Calculated properties

* tetragonal AlSc₂Zr (P4/mmm), on the lattice of MgSc2Zr: DFT-PBEsol phonon-limited resistivity at 300 K 65 μΩ cm
* tetragonal ScAgTe₂ (P4̄2₁m): DFT-r2SCAN volume 27 Å³/atom